Within r²SCAN+rVV10, Ba8Pt3As (R-3m) is found to have an electrons per atom (filled shells, Ba 5p) of 6.0, a band centre from the Fermi level (filled shells, Ba 5p) of -14.23 eV, an electrons per atom (filled shells, Pt 5d) of 9.5, a band centre from the Fermi level (filled shells, Pt 5d) of -3.04 eV, an electrons per atom (filled shells, As 4s) of 1.8 and a band centre from the Fermi level (filled shells, As 4s) of -9.76 eV.

Within r²SCAN+rVV10, CsScP₂SeS₆ (#5) is found to have an electrons per atom (filled shells, Cs 5p) of 6.0, a band centre from the valence band top (filled shells, Cs 5p) of -7.26 eV, an electrons per atom (filled shells, Sc 3d) of 1.6, an electrons per atom (filled shells, P 3p) of 2.8, an electrons per atom (filled shells, Se 4p) of 4.3 and a band centre from the valence band top (filled shells, Se 4p) of -2.35 eV.

Within r2SCAN, LaPt₂Ge (#62) is found to have an absorption of a small sphere in water (400 to 700 nm) of 13 μm²/μm³ and an absorption of a small sphere in water (700 to 1350 nm) of 4.1 μm²/μm³.

La2Ni4Ge3As (P4mm) was studied in r2SCAN, where its absorption of a small sphere in water (400 to 700 nm) equals 19 μm²/μm³ and its absorption of a small sphere in water (700 to 1350 nm) equals 8.9 μm²/μm³.

Within r2SCAN, Li₂Sb (#190) (remark: metallic, and in good metals electrons carry most of the heat) is found to have a bulk over shear modulus of 1.30, a longitudinal sound speed of 4.15 km/s, a transverse sound speed of 2.56 km/s, a mean sound speed of 2.82 km/s, a Debye temperature of 311 K and a minimum lattice thermal conductivity of 0.71 W/(m K).

La2Sc (P-62m) was studied in r2SCAN, where its magnetic moment equals 0.0 μB per atom.

Within r2SCAN, Y₃NiAl₃Ge₂ (#189) is found to have a reflectance (450 nm) of 49 %, a reflectance (550 nm) of 48 %, a reflectance (633 nm) of 48 % and a reflectance (650 nm) of 50 %.

Tb3YN4 (Cmmm) was studied in r2SCAN, where its volume equals 15 Å³ per atom.

Ba₂MgAg₄Sn₃ (#115) was studied in r2SCAN (remark: metallic, and in good metals electrons carry most of the heat), where its bulk over shear modulus equals 2.43, its longitudinal sound speed equals 3.43 km/s, its transverse sound speed equals 1.77 km/s, its mean sound speed equals 1.98 km/s, its Debye temperature equals 197 K and its minimum lattice thermal conductivity equals 0.44 W/(m K).

Within r2SCAN, Li₂ScPuSe₄ (#10) is found to have a nearest neighbours (Sc–Se) of 2.73 Å, a nearest neighbours (Li–Se) of 2.77 Å and a nearest neighbours (Pu–Se) of 2.88 Å.

Within r2SCAN, La₃Au₃Zn₈ (#12) is found to have an interband ε2 (3 eV) of 8.9 and an interband ε2 (5 eV) of 7.6.

BaAu₂SnSe₃S (#1) was studied in r²SCAN+rVV10, where its hole mass (at 3° from [110]) equals 0.31 m_e, its hole mass (at 5° from [011]) equals 0.54 m_e and its hole mass (at 5° from [101]) equals 1.8 m_e.

Within r2SCAN, Ti₃Si (#59) is found to have an interband ε2 (3 eV) of 17 and an interband ε2 (5 eV) of 8.0.

Nb₄VB₆ (#65) was studied in r2SCAN, where its resistivity times mean free path along worst axis equals 15.9 ×10⁻¹⁶ Ω m² and its spin polarisation of current equals -1 %.

AgTi₃Te₆ (#148) was studied in r²SCAN+rVV10, where its electrons per atom (filled shells, Te 5p) equals 4.5 and its band centre from the Fermi level (filled shells, Te 5p) equals -3.09 eV.

Ti₂WAl (#225) was studied in r2SCAN, where its states at Fermi level with spin-orbit coupling equals 0.52 per eV per atom and its cohesive energy with spin-orbit coupling equals 5.39 eV/atom.